DFT results

With HSE06, we obtain for NbV₂Zn₃ (space group C2/m) a theoretical electronic band gap of 0.00 eV.